First-principles data

Crystal & System & Functional & Remark & Result \\
\hline
Y substituting for Al at the 180° domain wall on (21-30) in wurtzite AlN & kinked IDB*, kink spacing 2½ cells, migrating by kink motion, charge state 0, one defect per 82 Å² of wall & r2SCAN+rVV10 & not checked against measurements & defect-to-DW binding energy (positive means attraction) 0.071 eV; defect energy offset between the two domains, magnitude 0.000 eV \\
Si substituting for Al at the 180° domain wall on (21-30) in wurtzite AlN & defect of charge +1, one per 81 Å² of domain wall, -2% biaxial strain at right angles to the polar axis, IDB* advancing by moving its pre-existing kinks (one every 2½ cells) & HSE06 on r2SCAN+rVV10 geometries & not checked against measurements; uncorrected for its images' field, which can attract the wall & defect-to-DW binding energy (positive means attraction) 0.106 eV; defect energy offset between the two domains, magnitude 0.000 eV \\
W impurity replacing Zr at the 180° DW on (010) in the polar o-phase (Pca2_1) of ZrO$_2$ & locally Pbca wall with tetragonal-mode reversal but no polar-layer shift, one q = +2 defect per 54 Å² of wall, located at (0, 0, 0) in the non-polar parent cell & r2SCAN on r2SCAN+rVV10 geometries & not checked against measurements; uncorrected for its images' field, which can attract the wall & defect-to-DW binding energy (positive means attraction) -0.011 eV; defect energy offset between the two domains, magnitude 0.001 eV \\
Sr replacing Pb at the 180° (100) DW in tetragonal-phase PbTiO$_3$ & a and b locked to those of SrTiO$_3$, defect with q = 0 at (0, 0, 0) (non-polar parent cell, fractional), A$_{wall}$ = 65 Å² per defect & r2SCAN on r2SCAN+rVV10 geometries & not checked against measurements & defect-to-DW binding energy (positive means attraction) 0.126 eV; defect energy offset between the two domains, magnitude 0.001 eV \\
N impurity replacing O at the 180° DW on (010) in the polar o-phase (Pca2_1) of Hf$_{0.5}$Zr$_{0.5}$O$_2$ & with the tetragonal pattern reversed and the polar layers in register, which is locally Pbca, cations ordered in planes that alternate along c, at +1% biaxial strain across the polar axis, charge -1, defect at (0.25, 0.25, 0.25) of the non-polar parent's cell, 4-fold O site, one defect per 53 Å² of wall & r2SCAN on r2SCAN+rVV10 geometries & not checked against measurements; uncorrected for its images' field, which can attract the wall & defect-to-DW binding energy (positive means attraction) 0.035 eV; defect energy offset between the two domains, magnitude 0.005 eV \\
V_O at the 180° (010) domain wall in orthorhombic Pca2_1 HfO$_2$ & local Pbca stacking, sign-flipped tetragonal mode, zero polar-layer offset, charge state +1, defect at x = 0.25, y = 0.25, z = 0.25 in the nonpolar parent cell, O site of coordination number 4, 53 Å² of wall per defect & LDA on r2SCAN+rVV10 geometries & not checked against measurements; uncorrected for its images' field, which can attract the wall & defect-to-DW binding energy (positive means attraction) -0.001 eV; defect energy offset between the two domains, magnitude 0.000 eV \\
S in place of O at the 180° domain wall on (21-30) in wurtzite ZnO & an IDB* with a kink every 2½ cells, whose step moves those kinks, charge 0, one defect per 89 Å² of wall & PBEsol on r2SCAN+rVV10 geometries & not checked against measurements & defect-to-DW binding energy (positive means attraction) 0.013 eV; defect energy offset between the two domains, magnitude 0.001 eV \\
substitutional F on the O site at the (101)-oriented head-to-tail 90° domain wall of tetragonal PbTiO$_3$ & defect coordinates (0.5, 0.5, 0) referred to the nonpolar parent cell, charge q = +1, wall coverage of one defect per 89 Å² & PBEsol on r2SCAN+rVV10 geometries & not checked against measurements; the periodic cell distorts the wall's potential step; uncorrected for its images' field, which can attract the wall & defect-to-DW binding energy (positive means attraction) 0.188 eV; defect energy offset between the two domains, magnitude 0.030 eV \\
(La_Hf, V_O) defect pair at the 180° domain wall parallel to (100) in the polar orthorhombic Pca2₁ phase of HfO$_2$ & with the tetragonal pattern reversed and the polar layers in register, charge +1, defect at (0, 0, 0) and (0.25, -0.25, -0.25) of the non-polar parent's cell, 3-fold O site, one defect per 51 Å² of wall & PBEsol on r2SCAN+rVV10 geometries & not checked against measurements; the wall slides freely from some places; the wall is held partway through a step, so it depends on the defects' spacing; uncorrected for its images' field, which can attract the wall & defect-to-DW binding energy (positive means attraction) 0.890 eV \\
Hf in place of Zr at the 180° domain wall on (110) in polar orthorhombic (Pca21) Hf0.5Zr0.5O2 & with the tetragonal pattern reversed and the polar layers in register, cations ordered in planes that alternate along c, charge 0, defect at (0.5, 0, 0.5) of the non-polar parent's cell, one defect per 74 Å² of wall & LDA on r2SCAN+rVV10 geometries & not checked against measurements & defect-to-DW binding energy (positive means attraction) 0.006 eV; defect energy offset between the two domains, magnitude 0.000 eV \\
Mg substituting for Al at the 180° domain wall on (10-10) in wurtzite AlN & zigzag inversion domain boundary (IDB*), charge state q = -1, one defect per 185 Å² of wall & r2SCAN+rVV10 & not checked against measurements; uncorrected for its images' field, which can attract the wall & defect-to-DW binding energy (positive means attraction) 0.083 eV; defect energy offset between the two domains, magnitude 0.000 eV \\
B substituting for Ga at the 180° domain wall on (21-30) in wurtzite GaN & kinked IDB*, kink spacing 2½ cells, migrating by kink motion, charge state 0, one defect per 87 Å² of wall & r2SCAN+rVV10 & not checked against measurements & defect-to-DW binding energy (positive means attraction) 0.262 eV; defect energy offset between the two domains, magnitude 0.000 eV \\
B impurity replacing Hf at the 180° DW on (010) in the polar o-phase (Pca2_1) of Hf$_{0.5}$Zr$_{0.5}$O$_2$ & cations ordered in alternating (001) layers, Pbca-type wall reversing the tetragonal pattern but keeping polar-layer registry, q = -1 defect on the (0, 0, 0) site of the paraelectric parent cell, one per 53 Å² of wall & LDA on r2SCAN+rVV10 geometries & not checked against measurements; uncorrected for its images' field, which can attract the wall & defect-to-DW binding energy (positive means attraction) 0.180 eV; defect energy offset between the two domains, magnitude 0.001 eV \\
(Mg_Al + Hf_Al) pair at the 180° (21-30) DW in wz-AlN & IDB* wall with one kink per 2.5 unit cells, moving by kink propagation, q = 0, defect sites (0.333, 0.667, 0) and (-0.667, -0.333, 0) in the non-polar parent cell, wall area per defect 82 Å² & PBEsol on r2SCAN+rVV10 geometries & not checked against measurements & defect-to-DW binding energy (positive means attraction) 0.062 eV; defect energy offset between the two domains, magnitude 0.000 eV \\
Ti in place of Al at the 180° domain wall on (21-30) in wurtzite AlN & an IDB* with a kink every 2½ cells, whose step moves those kinks, charge +1, one defect per 82 Å² of wall & r2SCAN+rVV10 & not checked against measurements; uncorrected for its images' field, which can attract the wall & defect-to-DW binding energy (positive means attraction) 0.077 eV; defect energy offset between the two domains, magnitude 0.000 eV \\
Ta substituting for Al at the 180° domain wall on (10-10) in wurtzite AlN & zigzag inversion domain boundary (IDB*), charge state q = +2, one defect per 185 Å² of wall & LDA on r2SCAN+rVV10 geometries & not checked against measurements; uncorrected for its images' field, which can attract the wall & defect-to-DW binding energy (positive means attraction) 0.114 eV; defect energy offset between the two domains, magnitude 0.000 eV \\
Ta substituting for Ga at the 180° domain wall on (10-10) in wurtzite GaN & zigzag inversion domain boundary (IDB*), charge state q = +2, one defect per 99 Å² of wall & r2SCAN+rVV10 & not checked against measurements; uncorrected for its images' field, which can attract the wall & defect-to-DW binding energy (positive means attraction) 0.204 eV; defect energy offset between the two domains, magnitude 0.000 eV \\
Gd in place of Hf at the 180° domain wall on (010) in polar orthorhombic (Pca21) HfO2 & with the tetragonal pattern kept and the polar layers in register, charge -1, defect at (0, 0, 0) of the non-polar parent's cell, one defect per 53 Å² of wall & r2SCAN on r2SCAN+rVV10 geometries & not checked against measurements; uncorrected for its images' field, which can attract the wall & defect-to-DW binding energy (positive means attraction) 0.056 eV; defect energy offset between the two domains, magnitude 0.001 eV \\
O substituting for N at the 180° domain wall on (10-10) in wurtzite AlN & IDB*-type zigzag wall, +4% biaxial c-plane strain, defect charge +1, wall area per defect 94 Å² & r2SCAN on r2SCAN+rVV10 geometries & not checked against measurements; uncorrected for its images' field, which can attract the wall & defect-to-DW binding energy (positive means attraction) 0.098 eV; defect energy offset between the two domains, magnitude 0.000 eV \\
(La_Hf, V_O) defect pair at the 180° domain wall parallel to (110) in the polar orthorhombic Pca2₁ phase of Hf$_{0.5}$Zr$_{0.5}$O$_2$ & tetragonal mode reversed, polar layers unshifted, cations ordered in alternating (001) planes, net defect charge +1, positions (0, 0, 0) and (0.25, -0.25, 0.25) in the non-polar parent unit cell, O site with CN = 3, 74 Å² of wall per defect pair & LDA on r2SCAN+rVV10 geometries & not checked against measurements; the defect changes its form as the wall passes; a layer can be half reversed, so the wall's places are only nominal; uncorrected for its images' field, which can attract the wall & defect-to-DW binding energy (positive means attraction) 0.972 eV \\
Si in place of Hf at the 180° domain wall on (010) in polar orthorhombic (Pca21) HfO2 & with the tetragonal pattern reversed and the polar layers in register, which is locally Pbca, charge 0, defect at (0, 0, 0) of the non-polar parent's cell, one defect per 53 Å² of wall & PBEsol on r2SCAN+rVV10 geometries & not checked against measurements & defect-to-DW binding energy (positive means attraction) 0.010 eV; defect energy offset between the two domains, magnitude 0.000 eV \\
N replacing O at the 180° (100) DW in tetragonal-phase BaTiO$_3$ & a and b locked to those of SrTiO$_3$, defect with q = -1 at (0.5, 0.5, 0) (non-polar parent cell, fractional), A$_{wall}$ = 65 Å² per defect & r2SCAN on r2SCAN+rVV10 geometries & not checked against measurements; uncorrected for its images' field, which can attract the wall & defect-to-DW binding energy (positive means attraction) 0.008 eV; defect energy offset between the two domains, magnitude 0.000 eV \\
proton sitting on O at the 180° domain wall parallel to (010) in the polar orthorhombic Pca2₁ phase of ZrO$_2$ & same tetragonal distortion in both domains, no polar-layer offset, q = +1, defect at nonpolar parent coordinates (0.25, 0.75, 0.25), 3-coordinate O site, 54 Å² of DW per defect & HSE06 on r2SCAN+rVV10 geometries & not checked against measurements; the proton changes its anion as the wall passes; the wall slides freely from some places; a lower form on the path isn't counted; uncorrected for its images' field, which can attract the wall & defect-to-DW binding energy (positive means attraction) -0.009 eV \\
Ta in place of Hf paired with N in place of O at the 180° domain wall on (010) in polar orthorhombic (Pca21) Hf0.5Zr0.5O2 & with the tetragonal pattern reversed and the polar layers in register, which is locally Pbca, cations ordered in planes that alternate along c, charge 0, defect at (0, 0, 0) and (0.25, -0.25, 0.25) of the non-polar parent's cell, 3-fold O site, one defect per 53 Å² of wall & r2SCAN+rVV10 & not checked against measurements & defect-to-DW binding energy (positive means attraction) 0.083 eV; defect energy offset between the two domains, magnitude 0.000 eV \\
Gd impurity replacing Hf at the 180° DW on (100) in the polar o-phase (Pca2_1) of Hf$_{0.5}$Zr$_{0.5}$O$_2$ & tetragonal displacement pattern kept, in-register polar layers, alternating cation planes normal to c, defect charge state -1, fractional position (0, 0, 0) in the nonpolar parent structure, one defect for every 51 Å² of wall & r2SCAN+rVV10 & not checked against measurements; the two domains differ here, though by symmetry they shouldn't; the fixed cell favours places midway through a step; uncorrected for its images' field, which can attract the wall & defect-to-DW binding energy (positive means attraction) -0.017 eV \\
H substituting for N at the 180° domain wall on (10-10) in wurtzite AlN & zigzag inversion domain boundary (IDB*), charge state q = +2, one defect per 93 Å² of wall & r2SCAN+rVV10 & not checked against measurements; uncorrected for its images' field, which can attract the wall & defect-to-DW binding energy (positive means attraction) 0.534 eV; defect energy offset between the two domains, magnitude 0.000 eV \\
Sn in place of Nb at the 180° domain wall on (11-20) in R3c LiNbO3 & the Y wall, charge -1, defect at (0.5, 0.5, 0.5) of the non-polar parent's rhombohedral cell, one defect per 82 Å² of wall & r2SCAN on r2SCAN+rVV10 geometries & not checked against measurements; uncorrected for its images' field, which can attract the wall & defect-to-DW binding energy (positive means attraction) 0.168 eV; defect energy offset between the two domains, magnitude 0.003 eV \\
Ca in place of Al at the 180° domain wall on (10-10) in wurtzite AlN & the zigzag inversion boundary IDB*, charge -1, one defect per 93 Å² of wall & r2SCAN+rVV10 & not checked against measurements; uncorrected for its images' field, which can attract the wall & defect-to-DW binding energy (positive means attraction) 0.136 eV; defect energy offset between the two domains, magnitude 0.000 eV \\
F impurity replacing O at the 180° DW on (010) in the polar o-phase (Pca2_1) of Hf$_{0.5}$Zr$_{0.5}$O$_2$ & with the tetragonal pattern reversed and the polar layers in register, which is locally Pbca, cations ordered in planes that alternate along c, charge +1, defect at (0.25, 0.75, 0.25) of the non-polar parent's cell, 3-fold O site, one defect per 53 Å² of wall & HSE06 on r2SCAN+rVV10 geometries & not checked against measurements; uncorrected for its images' field, which can attract the wall & defect-to-DW binding energy (positive means attraction) 0.001 eV; defect energy offset between the two domains, magnitude 0.001 eV \\
(Y_Hf, V_O) defect pair at the 180° domain wall parallel to (010) in the polar orthorhombic Pca2₁ phase of HfO$_2$ & no sign change of the tetragonal order parameter at the wall, polar sheets in register, charge +1 defect at (x, y, z) = (0, 0, 0) and (-0.25, -0.25, 0.25) of the nonpolar parent cell, 3-fold O site, one such defect every 53 Å² of wall & HSE06 on r2SCAN+rVV10 geometries & not checked against measurements; the wall slides freely from some places; uncorrected for its images' field, which can attract the wall & defect-to-DW binding energy (positive means attraction) 1.126 eV \\
K replacing Pb at the 180° (100) DW in tetragonal-phase PbTiO$_3$ & a and b locked to those of SrTiO$_3$, defect with q = -1 at (0, 0, 0) (non-polar parent cell, fractional), A$_{wall}$ = 65 Å² per defect & HSE06 on r2SCAN+rVV10 geometries & not checked against measurements; uncorrected for its images' field, which can attract the wall & defect-to-DW binding energy (positive means attraction) 0.193 eV; defect energy offset between the two domains, magnitude 0.001 eV \\
substitutional Nb on the Ti site at the (101)-oriented head-to-tail 90° domain wall of tetragonal PbTiO$_3$ & defect coordinates (0.5, 0.5, 0.5) referred to the nonpolar parent cell, charge q = +1, wall coverage of one defect per 89 Å² & LDA on r2SCAN+rVV10 geometries & not checked against measurements; the periodic cell distorts the wall's potential step; uncorrected for its images' field, which can attract the wall & defect-to-DW binding energy (positive means attraction) 0.060 eV; defect energy offset between the two domains, magnitude 0.004 eV \\